Calculated properties

1. TmFe4B (P6/mmm): DFT-r2SCAN (remark: metallic, and in good metals electrons carry most of the heat) PBEsol Wiedemann-Franz electronic thermal conductivity κel at 300 K 23 W m⁻¹ K⁻¹, Pugh's ratio B/G 1.71, longitudinal acoustic velocity 5.69 km/s, vt 3.26 km/s, Debye sound velocity vD 3.62 km/s, Debye temperature 461 K, minimum lattice thermal conductivity κ_min 1.2 W m⁻¹ K⁻¹
2. Ba2ZnRuO6 (Fm-3m): DFT-r2SCAN 5p orbital population per Ba atom (occupied states) 5.9, DOS-weighted average of E − EF over occupied Ba 5p states -10.83 eV, 3d orbital population per Zn atom (occupied states) 9.9, DOS-weighted average of E − EF over occupied Zn 3d states -5.20 eV, 4d orbital population per Ru atom (occupied states) 5.5, DOS-weighted average of E − EF over occupied Ru 4d states -4.77 eV
3. KSb2Se4 (P-1): r2SCAN+rVV10 elastic tensor component C11 28.6 GPa, elastic tensor component C12 14.3 GPa, elastic tensor component C13 18.2 GPa, elastic tensor component C22 53.8 GPa, elastic tensor component C23 18.5 GPa, elastic tensor component C33 37.3 GPa
4. NaHg6In (Cmmm): DFT-r2SCAN formation energy per atom -0.10 eV per atom
5. vanadium antimonate (I41md): DFT-r2SCAN EFG Vzz (V) -7.34 ×10²¹ V/m², (Vxx − Vyy)/Vzz at the V site 0.82, V quadrupolar coupling constant CQ (absolute value) 9.23 MHz, highest V NQR frequency 1.84 MHz, EFG Vzz (Sb) -5.09 ×10²¹ V/m², (Vxx − Vyy)/Vzz at the Sb site 0.69
6. Bi2Cu3O8 (P21/c): r2SCAN+U EFG Vzz (Bi) 21.8 ×10²¹ V/m², (Vxx − Vyy)/Vzz at the Bi site 0.50, Bi quadrupolar coupling constant CQ (absolute value) 222 MHz, highest Bi NQR frequency 36.3 MHz
7. U2Ni3CuSi4 (P-4m2): DFT-r2SCAN magnetic moment 0.00 Bohr magnetons per atom
8. Y2ScZnC (P4/mmm): DFT-r2SCAN unscreened free-electron (Drude) plasma energy 2.21 eV, minimum unscreened plasma energy over polarizations 1.57 eV, lowest plasmon frequency 7.57 eV, solar absorptivity of the opaque material 54 %, fraction of daylight transmitted by a 10-nm-thick film 33 %, width of the photon-energy range with hyperbolic dispersion 0.00 eV
9. potassium carbodiimide (C2/m): DFT-r2SCAN electron effective mass mn* (density of states) 0.71 mₑ, CB effective density of states at 300 K 1.5e+19 cm⁻³, energy offset of the second conduction band from the first 1.29 eV, mh* 4.0 mₑ, mh* (DOS) 7.7 mₑ, effective density of states at the valence band edge at 300 K 5.4e+20 cm⁻³
10. silver metaborate (C2/c): r2SCAN+rVV10 formation energy per atom -1.62 eV per atom
11. Ag2ZnGa6 (C2/m): DFT-r2SCAN (remark: elastically unstable) elastic tensor component C11 141 GPa, elastic tensor component C12 58.5 GPa, elastic tensor component C13 38.2 GPa, elastic tensor component C22 109 GPa, elastic tensor component C23 60.3 GPa, elastic tensor component C33 50.8 GPa
12. ZrRhIrSn (F-43m): DFT-r2SCAN avg. Bader charge (Zr) 1.74 e, avg. Bader charge (Rh) -0.81 e, avg. Bader charge (Ir) -1.47 e, avg. Bader charge (Sn) 0.54 e